optB88-vdW//rev-vdW-DF2 predicts that the surface reaction CH3C_ads → CH3_ads + C_ads over Ru(0001) (remark: the same calculation in rev-vdW-DF2 missed its lab check; a stray imaginary mode, so a lower structure may lie near) has an Ea from the adsorbed reactant of 1.48 eV.